Simulation summary

Q: What does PBEsol give for the Zn_In defect (12-fold site) in YAgIn₅ (space group #123) (1/20 substitution)?
A: The density of states N(E) averaged over approximately E_F ± 0.4 eV is 0.412 states/eV per atom.

Q: What does HSE06 give for the Zn_Ga defect (site 1 of 2) in Ga₂AlAs₃ (space group #20) (1/8 substitution) (remark: doubtful: it includes the strain energy of another functional's geometry)?
A: The substitution energy E_sub is 1.15 eV.

Task: estimate the r2SCAN result for Sr₃TiAl₂O₉ (space group #164).
Answer: average volume per atom 11.3 A^3/atom

Q: What does GAM give for Hf₄Cu₃AgGe₈ (space group #121)?
A: The density of states N(E) averaged over approximately E_F ± 0.4 eV is 0.336 states/eV per atom.

Task: estimate the PET-MAD-S 1.6 (machine-learned potential) result for SrPdTe (space group P-6m2).
Answer: lowest ω_opt(Γ) (< 0 if imaginary) 44.60 1/cm

Task: estimate the r2SCAN result for FeCoNi (space group #62).
Answer: density of states N(E) averaged over approximately E_F ± 0.4 eV 0.920 states/eV per atom, near-E_F spin polarization -71.30 % and maximum site-projected spin moment 2.956 μ_B

Q: What does LDA give for the P_Se defect (site 3 of 3) in Bi₄Sb₂Se₃Te₆ (space group #156) (1/9 substitution)?
A: The calculated largest energy gap near the Fermi level is 0.241 eV and the calculated energy separation between the highest filled and lowest empty states is 0.000 eV.

Q: What does r²SCAN+SOC give for the Zr_Ca defect in CaRhAl₅ (space group #123) (1/4 substitution)?
A: The density of states N(E) averaged over approximately E_F ± 0.4 eV is 0.280 states/eV per atom.